First-principles data

At the r²SCAN+rVV10 level, tetragonal (P42/nmc) ZrO2 with Ce on 12.5% of the cation sites (clamped to the polar phase's (001) plane at 0% biaxial strain, in its own lowest orientation, one quasi-random Zr28Ce4O64 cell) shows a mean net Bader charge of Ce of 2.41 e, a mean net Bader charge of Zr of 2.69 e and a mean net Bader charge of O of -1.33 e.
According to r²SCAN+rVV10, the non-polar Pbcn phase of HfO2 with 12.5% of the cations replaced by Ce (stress-free, one quasi-random Hf28Ce4O64 cell) has a mean net Bader charge of Ce of 2.43 e, a mean net Bader charge of Hf of 2.74 e and a mean net Bader charge of O of -1.35 e.
According to r²SCAN+rVV10, Ce-doped monoclinic HfO2 (P21/c) with 6.25% of cation sites substituted (clamped to the polar phase's (001) plane at -1% biaxial strain, in its own lowest orientation, one quasi-random Hf30Ce2O64 cell) has a mean net Bader charge of Ce of 2.41 e, a mean net Bader charge of Hf of 2.72 e and a mean net Bader charge of O of -1.35 e.
At the r²SCAN+rVV10 level, P42/nmc tetragonal Hf0.5Zr0.5O2 containing 37.5% cerium on the metal sites (stress-free, one quasi-random Ce12Hf10Zr10O64 cell) shows a mean net Bader charge of Ce of 2.41 e, a mean net Bader charge of Hf of 2.73 e, a mean net Bader charge of Zr of 2.69 e and a mean net Bader charge of O of -1.30 e.
At the r²SCAN+rVV10 level, P42/nmc tetragonal ZrO2 containing 37.5% cerium on the metal sites (stress-free, one quasi-random Zr20Ce12O64 cell) shows a mean net Bader charge of Ce of 2.41 e, a mean net Bader charge of Zr of 2.69 e and a mean net Bader charge of O of -1.29 e.
At the r²SCAN+rVV10 level, Pca21-phase ZrO2 in which Ce fills adjacent cation planes normal to b in turn, on 6.25% of the cation sites (stress-free, Zr30Ce2O64 cell) shows a mean net Bader charge of Ce of 2.42 e, a mean net Bader charge of Zr of 2.69 e and a mean net Bader charge of O of -1.34 e.
At the r²SCAN+rVV10 level, Hf0.5Zr0.5O2 + 6.25 at.% Ce (cation basis), orthorhombic Pbca, antipolar (clamped to the polar phase's (001) plane at +1% biaxial strain, in its own lowest orientation, one quasi-random Hf15Zr15Ce2O64 cell) shows a mean net Bader charge of Ce of 2.41 e, a mean net Bader charge of Hf of 2.73 e, a mean net Bader charge of Zr of 2.69 e and a mean net Bader charge of O of -1.35 e.
At the r²SCAN+rVV10 level, HfO2 + 18.8 at.% Ce (cation basis), orthorhombic Pbca, antipolar (stress-free, one quasi-random Hf26Ce6O64 cell) shows a mean net Bader charge of Ce of 2.41 e, a mean net Bader charge of Hf of 2.73 e and a mean net Bader charge of O of -1.33 e.
At the r²SCAN+rVV10 level, Ce-doped polar orthorhombic ZrO2 (Pca2₁) with Ce on 9.38% of cation sites (stress-free, one quasi-random Zr29Ce3O64 cell) shows a mean net Bader charge of Ce of 2.41 e, a mean net Bader charge of Zr of 2.69 e and a mean net Bader charge of O of -1.33 e.
At the r²SCAN+rVV10 level, Ce-doped polar orthorhombic HfO2 (Pca2₁) with Ce on 12.5% of cation sites ((001) film at 0% biaxial strain, one quasi-random Hf28Ce4O64 cell) shows a mean net Bader charge of Ce of 2.41 e, a mean net Bader charge of Hf of 2.73 e and a mean net Bader charge of O of -1.35 e.
According to r²SCAN+rVV10, monoclinic (P21/c) ZrO2 with Ce on 3.12% of the cation sites (stress-free, one quasi-random Zr31CeO64 cell) has a mean net Bader charge of Ce of 2.41 e, a mean net Bader charge of Zr of 2.68 e and a mean net Bader charge of O of -1.34 e.
According to r²SCAN+rVV10, Ce-doped polar orthorhombic Hf0.5Zr0.5O2 (Pca2₁) with Ce on 12.5% of cation sites (stress-free, one quasi-random Hf14Zr14Ce4O64 cell) has a mean net Bader charge of Ce of 2.41 e, a mean net Bader charge of Hf of 2.73 e, a mean net Bader charge of Zr of 2.69 e and a mean net Bader charge of O of -1.34 e.
At the r²SCAN+rVV10 level, antipolar orthorhombic (Pbca) HfO2 with Ce on 6.25% of the cation sites (stress-free, one quasi-random Hf30Ce2O64 cell) shows a mean net Bader charge of Ce of 2.41 e, a mean net Bader charge of Hf of 2.73 e and a mean net Bader charge of O of -1.36 e.